Computed values

According to DFT (LDA), a Si_N center (site 4 of 4) in ordered In0.75Ga0.25N (No. 6) (x_Si = 12.5%) has a lattice constant a of 5.758 Å, a lattice constant b of 3.378 Å, a lattice constant c of 6.216 Å, a mean distance from the doped site to its 4 nearest neighbours of 2.391 Å and a change in volume per atom of 7.710 %.
At the DFT-PBE level, ordered CdSe0.5Te0.5 (No. 160) shows a lattice constant a of 4.535 Å and a lattice constant c of 22.20 Å.
At the DFT-PBEsol level, a Pb_Ga center (site 2 of 2) in InGa2As3 (No. 8) (+0.8% (10-10) biaxial strain ({211} of the parent cubic lattice), 1 out of 8 replaced) shows a lattice constant a of 7.227 Å, a lattice constant b of 4.137 Å, a lattice constant c of 10.17 Å, a mean distance from the doped site to its 4 nearest neighbours of 2.723 Å and a change in volume per atom of 2.314 %.
At the DFT-r2SCAN level, a C_N center (site 4 of 4) in ordered Al0.25Ga0.75N (No. 156) (substitution level 1/16) shows a lattice constant a of 3.163 Å, a lattice constant c of 10.35 Å, a mean distance from the doped site to its 4 nearest neighbours of 1.958 Å and a change in volume per atom of 0.702 %.